First-principles data

Mg3Hg2ZnTe6 in P3m1, Ca substituting for Mg (site 3 of 3), 1 in 9 | HSE06 | calculated maximum gap around the Fermi energy: 0.985 eV | calculated energy gap between occupied and unoccupied states: 0.985 eV
MgBi2O6 in P42/mnm | r2SCAN0 | calculated maximum gap around the Fermi energy: 2.400 eV | calculated energy gap between occupied and unoccupied states: 2.400 eV [experimental value: band gap = 1.8 eV (approximate, n-type conducting)]